First-principles data

When PdNbGe [I4mm, #107] is calculated with PBEsol, the elastic stiffness constant C13 is 156.6 GPa, the elastic stiffness constant C33 is 231.0 GPa, the elastic stiffness constant C44 is 68.37 GPa, the Drude ħω_p (rms average over x, y and z) is 4.338 eV, the unscreened plasma energy in the basal plane is 4.849 eV and the c-axis Drude plasma frequency is 3.070 eV.
When ordered NaMg0.5Zn0.5As [P-4m2, #115] is calculated with PBEsol, the elastic stiffness constant C13 is 19.92 GPa, the elastic stiffness constant C33 is 68.10 GPa, the elastic stiffness constant C44 is 19.62 GPa, the Poisson's ratio (Voigt–Reuss–Hill average) is 0.249, the v_L (polycrystal) is 4.319 km/s and the shear sound speed (polycrystalline) is 2.498 km/s.